{"formula": "TaGeSb", "sg": "P4/nmm", "case": "(001) surface", "xc": "PBE", "barrier to splitting gaseous H2 in PBE [eV]": 1.19, "transition-state energy for splitting H2 in PBE [eV]": 1.19, "energy of H2's fragments side by side in PBE [eV]": 0.47}
{"formula": "ZrAgAu", "sg": "Cmcm", "case": "(001)-oriented surface", "xc": "PBE", "barrier to splitting gaseous H2 in PBE [eV]": 0.06, "barrier to splitting adsorbed H2 in PBE [eV]": 0.41, "transition-state energy for splitting H2 in PBE [eV]": 0.06, "adsorption energy of whole H2 in PBE [eV]": -0.35, "energy of H2's fragments side by side in PBE [eV]": -0.19}